Computed values

With HSE06, we obtain for a (11-20)-oriented surface of InKSbH (space group R3m) (d_slab = 9.1 Å) a calculated E_g of 1.72 eV.

Calculations on a two-dimensional crystal of ZrSnO3 (space group R-3) (3-layer-thick film) with TASK yield a calculated E_g of 3.31 eV.